[DD-PBE0 on HSE06 geometries] beta-Ga2O3 (C2/m), Tc on Ga's site, charge +1, spin 3/2, on the Ga site with 6 O at a mean 2.00 Å, about Cs symmetry, nucleus: O with 2 Ga at 1.86 to 1.99 Å and 1 Tc at 1.97 Å, 1.97 Å from the atom with the most spin, mean of 2 alike: isotropic hyperfine parameter a for ¹⁷O = -1.86 MHz, anisotropic part b of the ¹⁷O hyperfine interaction (A∥ = a_iso + 2b) = -3.42 MHz, e²qQ/h for ¹⁷O = 4.98 MHz, ∫(ρ↑ − ρ↓) dV over the atom's Voronoi cell = 0.103 electrons
[RPBE//r2SCAN+rVV10] β-phase Si3N4(0001) with surface group densities of 6.0 nm⁻² (NH2) and 6.0 nm⁻² (NH), reaction N-H* + Cu(acac)2 → N-Cu(acac)* + Hacac (first ligand exchange), 1.50 nm² cell (remark: r2SCAN+rVV10 missed its lab check on barriers; a higher saddle may lie on the way; the saddle covers only a later part of the step): activation barrier from the adsorbed state = 1.11 eV, transition state energy with respect to the isolated reactants = 1.61 eV, overall reaction barrier, maximum energy rise from any state to a subsequent state, including product desorption = 1.61 eV